We ran r2SCAN+D3(BJ) on rhombohedral MoH₃F₃ (R3m, rhombohedral) (at p = 12 GPa) and found that its CBM effective mass is 2.77 m₀.